First-principles data

the gas-phase formation of Sn(SiH3)Cl3 and SiH3Cl from SnCl4 and Si2H6 by silylation was studied in PW6B95-D3(BJ)//ωB97X-D3(BJ) (remark: not checked against measurements), where its H(products) − H(reactants) at 298 K equals -57.7 kJ mol⁻¹.
Ru at the Σ13 (510) symmetric tilt boundary with a [001] tilt axis in bcc molybdenum (solute in place of Mo, solute density per area 3.95 nm⁻²) was studied in r²SCAN, where its shortest ruthenium-molybdenum distance equals 2.54 Å, its nearest-neighbor Ru-Ru distance (shortest) equals 3.15 Å, its Bader partial charge on the Ru solute equals -0.83 e and its grain boundary expansion relative to the clean boundary, measured along the boundary normal equals -0.08 Å.
Within PBEsol + harmonic transition-state theory on rescaled r²SCAN geometries and vibrations, nitrogen diffusing interstitially in iridium (Ir) (space group Fm-3m) (remark: the same calculation in r2SCAN missed its lab check on diffusivities) is found to have a common logarithm of the diffusion constant in m² s⁻¹ at 100 °C of -35.3, a common logarithm of the diffusion constant in m² s⁻¹ at 400 °C of -22.3, a common logarithm of the diffusion constant in m² s⁻¹ at 800 °C of -16.3, an apparent activation energy of the diffusion coefficient at 400 °C of 2.16 eV and a log₁₀ of the diffusivity prefactor in m²/s at 400 °C of -6.1.
Within ωB97X-D3(BJ), gaseous Ir(PF3)2⁻ (singlet, anion of: bis(trifluorophosphine)iridium) is found to have a r(Ir-P) (center to ligand) of 2.089 Å and a ∠P–Ir–P of 121 degrees.
Within RPBE on r²SCAN geometries, the recoil ejection of CH3 from the surface of amorphous SiO2 with 2.1 OSiMe3 and 2.1 OH per nm² (center-of-mass impulse on CH3 along the outward normal, with its C atom 0.92 Å below the highest atom and 1 C-Si bond to the substrate, cell area 1.45 nm², T = 0 K) (remark: not checked against measurements; a learned potential made the glass) is found to have an energy cost of removing a neutral CH3 group with both fragment and surface held rigid of 4.02 eV.
Within LAK, niobium gallium carbide MAX phase (crystal structure from r2SCAN) is found to have a ρ₀λ product along a (constant mean free path approximation) of 10.6 ×10⁻¹⁶ Ω m², a c-axis ρ₀λ figure of merit in the constant-mean-free-path approximation of 28.7 ×10⁻¹⁶ Ω m² and a ρ×λ figure of merit (constant mean free path, from the isotropic average of the conductivity tensor) of 13.4 ×10⁻¹⁶ Ω m².
Within CCSD(T)//ωB97X-D3(BJ), the gas-phase dissociative electron attachment e⁻ + Zn(allyl)Me → ZnMe⁻ + allyl (remark: not checked against measurements) is found to have a 0 K thermochemical limit for the reaction of 1.75 eV.
a free-standing (100) film of 6 cation layers cut from polar orthorhombic (Pca21) ZrO2 (polar axis c, at -1.5% biaxial strain, bare) was studied in r²SCAN+rVV10 (remark: not checked against measurements), where its in-plane normal stress of the equally strained bulk along the 4.99 Å lattice vector (positive in tension) equals -5.98 GPa, its bulk in-plane stress normal to the 4.99 Å cell axis at the film's strain (negative if compressive) equals -6.10 GPa, its absolute value of the bulk shear stress τxy at the film's strain (x along the 4.99 Å lattice vector, z along the film normal) equals 0.02 GPa, its diagonal component of the surface stress tensor along the 4.99 Å cell edge (tension positive) equals 0.46 N/m, its surface stress perpendicular to the 4.99 Å cell edge (tensile positive) equals 0.27 N/m and its shear surface stress abs(f12) (axis 1 along the 4.99 Å lattice vector) equals 5.22 N/m.
Within rev-vdW-DF2//r²SCAN+rVV10, the reaction SiH2CH3* + H* → SiH2* + CH4(g) (elimination from an adsorbed fragment; the group's CH3 leaves with the other site's H) at neighbouring atoms of two dimers in one row (Si-SiH2CH3 and Si-H) on H-terminated Si(001)-(2×1) except at the reaction site (lateral cell area of 2.36 nm²) (remark: not checked against measurements; the path's product lies well above the lowest) is found to have a reverse reaction barrier relative to the adsorbed product state of 0.48 eV.
Within optB88-vdW//rev-vdW-DF2, *SiHCl2 → *SiCl2 + *H on t-WSi2(112) (tetragonal phase, Si-terminated) (remark: the same calculation in rev-vdW-DF2 missed its lab check) is found to have an activation energy from the adsorbed reactant of 0.62 eV.
Within r²SCAN, polar orthorhombic ZrO2 whose cation sites are 6.25% Al and 3.12% Ce, with 1.56% of the O sites vacant to compensate (fully relaxed Zr29Al2CeO63 supercell, one special quasi-random structure) (remark: not checked against measurements) is found to have an a-axis lattice constant of 5.282 Å, a unit-cell edge b of 5.066 Å and a lattice constant c of 5.083 Å.
N2 as a molecular interstitial in an amorphous InGaZnO4 model obtained by cooling at 3 K ps⁻¹ (Q = 0, molecular N2 configuration, N–metal coordination number 0 for both atoms) was studied in r²SCAN (remark: a learned potential made the glass), where its nitrogen–nitrogen bond length equals 1.097 Å, its largest harmonic vibrational wavenumber with only the defect atoms free to move equals 2350 cm-1 and its mean Bader charge on those nitrogen atoms equals -0.05 e.
Within a collision-limit estimate on ωB97M-V//PBE0-D3(BJ), the gas-phase reaction B(OMe)3 → B(OMe)2 + OMe (remark: not checked against measurements) is found to have a log10 of the upper limit to the high-pressure-limit rate constant (s⁻¹) at 200 °C of -42.6, a log10 of the upper limit to the high-pressure-limit rate constant (s⁻¹) at 300 °C of -31.7 and a log10 of the upper limit to the high-pressure-limit rate constant (s⁻¹) at 400 °C of -24.1.
the gas-phase reaction Cu(hfac)2(thf) → Cu(hfac)2 + THF (hfac: hexafluoroacetylacetonato, thf: tetrahydrofuran) was studied in ωB97M(2)//PBE0-D3(BJ) (remark: this method missed its lab check), where its bond-breaking enthalpy at 298 K equals 64.3 kJ mol⁻¹.
An O atom (bonded to Ru, and to 2 Ru of the surface) of intact adsorbed RuO4 on Ru(0001), with a quarter layer of O in hcp hollows (2×2) (coverage 0.99 per nm²) was studied in PBEsol ΔSCF on r²SCAN+rVV10 geometries (remark: its lab check passed, but had no case like this; partly dissociated, with a bond stretched by over 18%; at best metastable, as a reacted form is lower), where its O 1s binding energy (referenced to the Fermi level, calibrated to one measured line) equals 530.27 eV.
The reaction [C2H3O2]* + HfI4 → I* + [C2H3O2]HfI3 at a full inhibitor layer of acetic acid (bound by AcOH + NH2* → C2H3O2* + NH3; 4.3 per nm²), less one molecule per cell, on amorphous Si3N4 with 4.3 NH2 and 4.3 NH per nm² (1.16 nm² cell) was studied in r²SCAN+rVV10 (remark: not checked against measurements; its edge-sharing tetrahedra may be unusually reactive; one patch of a glass that a learned potential made; the slab has a lower form), where its transition-state energy relative to the separated reactants equals 0.74 eV, its activation energy Ea referenced to the adsorbed state equals 2.58 eV, its energy of the adsorbed products relative to the separated reactants equals -0.79 eV and its ΔE_rxn (separated reactants → separated products) equals 0.12 eV.
The reaction O-H* + HfCp2Cl2 → O-Hf(C5H5)Cl2* + CpH (with further changes of bonds; HfCp2Cl2 = dichlorobis(cyclopentadienyl)hafnium) on non-crystalline TiO2 with 4.1 surface OH groups per square nanometer (slab cell with a surface area of 1.46 nm²) was studied in ωB97M-V//r²SCAN+rVV10 (remark: not checked against measurements; one patch of a glass that a learned potential made), where its energy of the adsorbed products relative to the separated reactants equals -1.06 eV.
a free-standing (101) slab of tetragonal (P42/nmc) Hf0.5Zr0.5O2 with 5 cation layers (Miller indices referred to a 3.6 × 3.6 × 5.2 Å cell, alternating Hf and Zr planes, 1×2 supercell, clean surfaces) was studied in r²SCAN+rVV10 (remark: not checked against measurements; the k-mesh can miss a band edge), where its IE (higher-E_vac face) equals 7.30 eV, its ionisation potential referenced to the lower of the two faces' vacuum levels equals 7.26 eV, its higher-vacuum-level-side electron affinity equals 2.72 eV, its χ (surface with lower E_vac) equals 2.68 eV and its calculated electronic band gap (counting any surface states) equals 4.6 eV.
Pt(CH3)2* → Pt(CH3)* + CH3* on Si-terminated PtSi(011) (b < a < c) was studied in RPBE//rev-vdW-DF2 (remark: this method puts whole depositions too far uphill; a pose with a barely broken bond is lower), where its energy change of the surface reaction, each species adsorbed on its own equals -0.94 eV.
Within r²SCAN on r²SCAN+rVV10 geometries, the reaction Si-H + NH3 → Si-NH2 + H2 of one molecule with one Si-H bond in amorphous hydrogenated silicon carbonitride (a-SiCN:H) containing 39 at.% hydrogen (Si36N22C28H54 model) (at one 1.49 Å bond picked for a low product, with the attacked Si bonded to 1 H, 2 N and 1 C, and the leaving H to 1 Si) (remark: barely checked against measurements; the glass is a bond-switching model; other bonds change too; probably about 0.2 eV too low, to judge by coupled cluster on molecules) is found to have an ETS (vs. free gas + empty glass) of 1.40 eV and an activation energy Ea from the lowest-energy pre-reaction state at the bond of 1.45 eV.
The reaction B-O + NH3 → B-NH2 + H-O of one molecule with one B-O bond in borosilicate glass with four B to 15 Si (modelled as Si30B8O72) (at one 1.37 Å bond picked for a low product, with the attacked B bonded to 3 O, and the leaving O to 2 B at an angle of 130° to the bond) was studied in r²SCAN on r²SCAN+rVV10 geometries (remark: barely checked against measurements; the glass is a bond-switching model; probably about 0.2 eV too low, to judge by coupled cluster on molecules), where its ETS (vs. free gas + empty glass) equals 0.55 eV and its activation energy Ea from the lowest-energy pre-reaction state at the bond equals 1.38 eV.
gaseous MoF6 (name: molybdenum hexafluoride) was studied in binary-encounter-Bethe (BEB) theory on Hartree-Fock orbitals with an ωB97M-V threshold (remark: not checked against measurements; Hartree-Fock's electronic state may differ from DFT's), where its total electron-impact ionization cross section Q_ion(20 eV) equals 0.420 Å², its total electron-impact ionization cross section Q_ion(30 eV) equals 2.89 Å², its total electron-impact ionization cross section Q_ion(50 eV) equals 6.05 Å², its total electron-impact ionization cross section Q_ion(70 eV) equals 7.59 Å², its total electron-impact ionization cross section Q_ion(100 eV) equals 8.52 Å² and its total electron-impact ionization cross section Q_ion(200 eV) equals 8.26 Å².
Within r²SCAN+rVV10, polar orthorhombic (Pca21) Hf0.5Zr0.5O2 with Sc on 6.25% of the cation sites and compensating vacancies on 1.56% of the O sites ((001) film at +3% biaxial strain, one quasi-random Hf15Zr15Sc2O63 cell) (remark: not checked against measurements) is found to have an a-axis lattice constant of 5.398 Å, a unit-cell edge b of 5.191 Å and a lattice constant c of 4.992 Å.
Within r²SCAN on r²SCAN+rVV10 geometries, intact adsorbed MoF6 on TiN(111) covered by 2/3 ML O + 1/3 ML OH, both on the N sites that continue the bulk lattice (surface coverage 1.08 nm⁻²) (remark: an idealized termination; may be in another magnetic state; a bond of the surface opens) is found to have a Φ_(surface+adsorbate) of 5.41 eV.
Within PBE0-D3(BJ), gaseous RhHBr2 (remark: a ground state's spin is unsure) is found to have a Rh-H bond length (central atom to ligand) of 1.495 Å, a Rh-Br bond length (central atom to ligand) of 2.291 Å, an IAO charge on the central Rh of 0.46 e and a Bader charge of the central Rh atom of 0.49 e.
H at the Σ11 (113)[1-10] symmetric tilt grain boundary of fcc Al (solute coverage of one atom per 0.93 nm²) was studied in r²SCAN (remark: this method missed its lab check), where its solute binding energy at the most stable site relative to an interstitial site in bulk Al, negative if bound equals -0.24 eV.
an isolated neutral Si–Ar atom pair (lowest-energy state found, with respect to the isolated atoms) was studied in scalar-relativistic CCSD(T) (remark: not checked against measurements), where its energy relative to the separated atoms at R = 1 Å equals 80.17 eV, its energy relative to the separated atoms at R = 1.1 Å equals 53.61 eV, its energy relative to the separated atoms at R = 1.2 Å equals 35.43 eV, its energy relative to the separated atoms at R = 1.3 Å equals 23.38 eV, its energy relative to the separated atoms at R = 1.4 Å equals 15.51 eV and its energy relative to the separated atoms at R = 1.5 Å equals 10.37 eV.
Pt_C in 4H-silicon carbide (4H, C(k) site, neutral charge state, defect concentration 1×10²⁰ cm⁻³, directionally averaged) was studied in HSE06 (partly with r²SCAN force constants) + T-matrix and Boltzmann transport (remark: the same calculation in r2SCAN missed its lab check; from a small supercell, whose images affect the defect strongly), where its lattice thermal conductivity κL at 300 K for a boundary mean free path of 20 nm equals 24.0 W/m·K, its lattice thermal conductivity κL at 300 K for a boundary mean free path of 100 nm equals 47.1 W/m·K and its lattice thermal conductivity κL at 300 K for a boundary mean free path of 1000 nm equals 68.4 W/m·K.
The reaction PH3(g) → PH2* + H* (dissociative adsorption) at the two atoms of one dimer (bare Si and bare Si) on clean Si(001)-2×1, with one Sn atom just under the site (2.36 nm² cell) was studied in transition-state theory on rev-vdW-DF2//r²SCAN+rVV10 (remark: r2SCAN+rVV10 missed its lab check on barriers; the adsorbed state is at another site), where its log10[k(400 °C)/s⁻¹], starting from the adsorbed state equals 7.4, its log10[k(600 °C)/s⁻¹], starting from the adsorbed state equals 8.5, its log10[k(800 °C)/s⁻¹], starting from the adsorbed state equals 9.3 and its log10[k(1000 °C)/s⁻¹], starting from the adsorbed state equals 9.8.
a free-standing (101) slab of tetragonal (P42/nmc) HfO2 with 2 cation layers (orientation given in the axes of a 3.6 × 3.6 × 5.2 Å cell, both faces clean) was studied in r²SCAN+rVV10 (remark: not checked against measurements; the k-mesh can miss a band edge), where its electron affinity from the bulk CBM, averaged over both surfaces equals 2.56 eV.
the gas-phase reaction AlH2Cp → AlH + CpH was studied in optB88-vdW//PBE0-D3(BJ) (remark: the same calculation in ωB97M-V missed its lab check on main-group barriers; the saddle lies below the separated products; a bond opens before this saddle, over an unknown barrier), where its activation enthalpy ΔH‡ at 298 K, one step equals 185.8 kJ mol⁻¹.
Within LC-ωPBE-D3(BJ)/SMD//B3LYP-D4, the solution reaction H2O2 + Sb(OH)2(OSb(OH)2) → Sb(OH)2(OOH) + Sb(OH)3 (solvent: water) (in pure water, 1 M undissociated molecules, continuum solvation only) (remark: checked against only a few measurements) is found to have a Gibbs free energy of reaction at 25 °C of 10.0 kJ mol⁻¹.